Computed values

r2SCAN+rVV10 run on Cu3Ba3Ge20 (space group Pm-3n) finished: lowest optic-mode frequency ω_opt,min = 29 1/cm, frequency of the highest optical mode at q = 0 neglecting LO–TO splitting = 257 1/cm, vibrational frequency of barium moving in phase with its own copies = 59 1/cm
r2SCAN+rVV10 run on Bi3NaS5 (space group C2/m) finished: lowest optic-mode frequency ω_opt,min = 20 1/cm, highest Γ-point phonon frequency including LO–TO splitting = 328 1/cm
r2SCAN+rVV10 run on RuBi2Te4 (space group R-3m) finished: lowest optic-mode frequency ω_opt,min = 20 1/cm, highest Γ-point phonon frequency including LO–TO splitting = 178 1/cm
r2SCAN run on CuWMoO7 (space group P-1) finished: lowest optic-mode frequency ω_opt,min = 44 1/cm
r2SCAN+U run on MnCaSi2O6 (space group C2/c) finished: lowest optic-mode frequency ω_opt,min = 100 1/cm
r2SCAN run on MoCuO4 (space group Cm) finished: lowest optic-mode frequency ω_opt,min = 104 1/cm
r2SCAN+U+rVV10 run on Cu(BF4)F (space group C2/c) finished: lowest optic-mode frequency ω_opt,min = 21 1/cm
r2SCAN+rVV10 run on SnCu2CaGeTe4 (space group R3m) finished: lowest optic-mode frequency ω_opt,min = -28 1/cm, highest Γ-point phonon frequency including LO–TO splitting = 227 1/cm
r2SCAN+rVV10 run on SbS2 (space group C2/m) finished: lowest optic-mode frequency ω_opt,min = 22 1/cm, highest Γ-point phonon frequency including LO–TO splitting = 482 1/cm
r2SCAN run on Al3Ga4In3Sr4Ge13 (space group P-43n) finished: lowest optic-mode frequency ω_opt,min = 42 1/cm, frequency of the highest optical mode at q = 0 neglecting LO–TO splitting = 328 1/cm, vibrational frequency of strontium moving in phase with its own copies = 63 1/cm
r2SCAN+rVV10 run on Pa2SrB2O8 (space group R-3m) finished: lowest optic-mode frequency ω_opt,min = -44 1/cm
r2SCAN+D4 run on ordered DyAlTe0.5Se2.5 (space group Amm2) finished: lowest optic-mode frequency ω_opt,min = 60 1/cm, highest Γ-point phonon frequency including LO–TO splitting = 381 1/cm, combined spectral width of the hyperbolic regions = 205 1/cm, lowest polar phonon frequency = 60 1/cm
r2SCAN run on WO3 (space group P31m) finished: lowest optic-mode frequency ω_opt,min = 78 1/cm, Reststrahlen band width (Re ε < 0) within 770–1250 cm⁻¹ = 141 1/cm
r2SCAN run on Be6Si5O12 (space group I-43m) finished: lowest optic-mode frequency ω_opt,min = 206 1/cm, Reststrahlen band width (Re ε < 0) within 770–1250 cm⁻¹ = 196 1/cm
r2SCAN run on SiO2 (space group Ia-3d) finished: lowest optic-mode frequency ω_opt,min = 67 1/cm, Reststrahlen band width (Re ε < 0) within 770–1250 cm⁻¹ = 167 1/cm
r2SCAN+U run on NbNiSbO6 (space group P-42_1m) finished: lowest optic-mode frequency ω_opt,min = 43 1/cm
r2SCAN+rVV10 run on PbGeTe2 (space group R3m) finished: lowest optic-mode frequency ω_opt,min = -20 1/cm, highest Γ-point phonon frequency including LO–TO splitting = 160 1/cm